DFT results

We ran TASK on an O vacancy with added H near the interface of amorphous SiO2 on amorphous InGaZnO4 (model 2) (1.7 Å into the amorphous SiO2 from interface 1) (remark: one site in one model; the passivant doesn't stay bonded at the defect; includes a wider rearrangement of the stack; an unsure charge correction; its depth differs with its charge; the same calculation in HSE06 missed its lab check) and found that its E(+3/-1) − EV, with EV of amorphous InGaZnO4 is 1.73 eV.
When an O vacancy with added N near the interface of amorphous Al2O3 on amorphous InGaZnO4 (1.5 Å into the amorphous InGaZnO4 from interface 1) is calculated with TASK (remark: one site in one model; the glass itself may hold the carrier; the passivant doesn't stay bonded at the defect; the defect moves or rebonds away from this site; its depth differs with its charge; the same calculation in HSE06 missed its lab check), the E(+4/+2) − EV, with EV of amorphous InGaZnO4 is 0.80 eV.